Calculated properties

The (11-20) surface of LiNbO3-type LiOsO3 in R3c (5.0 Å film) was studied in PBE, where its electron work function equals 5.10 eV.